DFT results

With B2GP-PLYP-D3(BJ)//ωB97X-D3(BJ), we obtain for the gas-phase dissociative electron attachment e⁻ + Sn(tBu)(NMe2) → Sn(NMe2)⁻ + tBu (remark: not checked against measurements) a thermochemical onset at 0 K of 1.35 eV.
Calculations on the gas-phase ion-pair formation e⁻ + TeO2Br → TeOBr⁺ + O⁻ + e⁻ with ωB97M-V//ωB97X-D3(BJ) (remark: not checked against measurements) yield a thermochemical onset at 0 K of 9.89 eV.
Calculations on the gas-phase dissociative electron attachment e⁻ + Si(iPr)F3 → Si(iPr)F2⁻ + F with ωB97M-V//ωB97X-D3(BJ) (remark: not checked against measurements) yield a thermochemical onset at 0 K of 5.25 eV.
Calculations on the gas-phase dissociative ionization e⁻ + AlMeCl2 → AlMeCl⁺ + Cl + 2 e⁻ with r2SCAN-D4//ωB97X-D3(BJ) (remark: not checked against measurements) yield a thermochemical onset at 0 K of 12.09 eV.
With PBE0-D3(BJ)//ωB97X-D3(BJ), we obtain for the gas-phase dissociative electron attachment e⁻ + ZnMeBr → ZnBr⁻ + CH3 (remark: not checked against measurements) a thermochemical onset at 0 K of 0.90 eV.
Calculations on the gas-phase dissociative electron attachment e⁻ + InHEt → InH⁻ + C2H5 with CCSD(T)//ωB97X-D3(BJ) (remark: not checked against measurements) yield a thermochemical onset at 0 K of 0.58 eV.
Calculations on the gas-phase dissociative ionization e⁻ + Sn(OMe)3 → Sn(OMe)2 + OCH3⁺ (rearranged) + 2 e⁻ with CCSD(T)//ωB97X-D3(BJ) (remark: not checked against measurements) yield a thermochemical onset at 0 K of 8.37 eV.
Calculations on the gas-phase dissociative electron attachment e⁻ + In(vinyl)3 → In(vinyl)2⁻ + C2H3 with ωB97M-V//ωB97X-D3(BJ) (remark: not checked against measurements) yield a thermochemical onset at 0 K of 1.54 eV.
Calculations on the gas-phase ion-pair formation e⁻ + MoCl3(OtBu) → MoCl2(OtBu)⁺ + Cl⁻ + e⁻ with PBE0-D3(BJ)//ωB97X-D3(BJ) (remark: not checked against measurements) yield a thermochemical onset at 0 K of 7.54 eV.
With CCSD(T)//ωB97X-D3(BJ), we obtain for the gas-phase dissociative ionization e⁻ + AlCl2(NEtMe) → AlCl2⁺ + NEtMe + 2 e⁻ (remark: not checked against measurements) a thermochemical onset at 0 K of 11.88 eV.
Calculations on the dipolar dissociation (DD) channel e⁻ + Zr(SH)$_2$ → [SH]⁻ + [Zr(SH)]⁺ + e⁻ (gas phase) with r2SCAN-D4//ωB97X-D3(BJ) (remark: not checked against measurements; a ground state's spin is unsure) yield a thermochemical onset at 0 K of 8.28 eV.
Calculations on the gas-phase dissociative ionization e⁻ + TaCl5(py) → TaCl5 + pyridine⁺ + 2 e⁻ (py: pyridine) with r2SCAN-D4//ωB97X-D3(BJ) (remark: not checked against measurements) yield a thermochemical onset at 0 K of 10.05 eV.
With CCSD(T)//ωB97X-D3(BJ), we obtain for the gas-phase ion-pair formation e⁻ + HfHCl2 → HfCl2⁺ + H⁻ + e⁻ (remark: not checked against measurements) a thermochemical onset at 0 K of 9.86 eV.
With PBE0-D3(BJ)//ωB97X-D3(BJ), we obtain for the gas-phase dissociative electron attachment e⁻ + AlH(NEt2) → AlH⁻ + NEt2 (remark: not checked against measurements) a thermochemical onset at 0 K of 2.14 eV.
Calculations on the gas-phase dissociative electron attachment e⁻ + GeH2MeCl → GeHMeCl⁻ + H with ωB97M-V//ωB97X-D3(BJ) (remark: not checked against measurements) yield a thermochemical onset at 0 K of 1.34 eV.
Calculations on the gas-phase ion-pair formation e⁻ + IrOBr4 → IrOBr3⁺ + Br⁻ + e⁻ with CCSD(T)//ωB97X-D3(BJ) (remark: not checked against measurements; some of this molecule's thresholds have a large triples correction) yield a thermochemical onset at 0 K of 7.10 eV.
With ωB97M-V//ωB97X-D3(BJ), we obtain for the dipolar dissociation (DD) channel e⁻ + Ir(O$_2$CH)$_3$ → [O$_2$CH]⁻ + [Ir(O$_2$CH)$_2$]⁺ + e⁻ (gas phase) (remark: not checked against measurements) a thermochemical onset at 0 K of 8.64 eV.
With B2GP-PLYP-D3(BJ)//ωB97X-D3(BJ), we obtain for the gas-phase dissociative ionization e⁻ + CF3CF=CHF → CHF=CF + CF3⁺ + 2 e⁻ (parent molecule: (Z)-1,2,3,3,3-pentafluoropropene) (remark: this method's mean absolute error is over its lab check's limit) a thermochemical onset at 0 K of 13.69 eV.
Calculations on the EI fragmentation NiF + e⁻ → F⁺ + Ni + 2e⁻ in the gas phase with PBE0-D3(BJ)//ωB97X-D3(BJ) (remark: not checked against measurements) yield a thermochemical onset at 0 K of 21.58 eV.
Calculations on the gas-phase dissociative ionization e⁻ + AlMe2(GeH3) → AlMe(GeH3)⁺ + CH3 + 2 e⁻ with ωB97M-V//ωB97X-D3(BJ) (remark: not checked against measurements) yield a thermochemical onset at 0 K of 9.64 eV.
Calculations on the gas-phase dissociative ionization e⁻ + SeH(OiPr) → SeH⁺ + OiPr + 2 e⁻ with B2GP-PLYP-D3(BJ)//ωB97X-D3(BJ) (remark: not checked against measurements) yield a thermochemical onset at 0 K of 11.93 eV.
With r2SCAN-D4//ωB97X-D3(BJ), we obtain for dissociative electron ionisation of an isolated In(SiCl$_3$)Cl$_2$ molecule into In(SiCl$_3$)Cl⁺, atomic chlorine and 2 outgoing electrons (remark: not checked against measurements) a thermochemical onset at 0 K of 10.89 eV.
With CCSD(T)//ωB97X-D3(BJ), we obtain for the gas-phase EI fragmentation C$_2$H$_4$ + e⁻ → [CH$_2$]⁺ + CH$_2$ + 2e⁻ (parent molecule: ethylene) a thermochemical onset at 0 K of 17.74 eV.
With PBE0-D3(BJ)//ωB97X-D3(BJ), we obtain for the gas-phase ion-pair formation e⁻ + InMe2(SiCl3) → InMe(SiCl3)⁺ + CH3⁻ + e⁻ (remark: not checked against measurements) a thermochemical onset at 0 K of 8.97 eV.